First-principles data

## ordered Cs0.5Rb0.5Au (C2/c), compare: mixture
PBE results
bandgap (GGA-PBE): 1.34 eV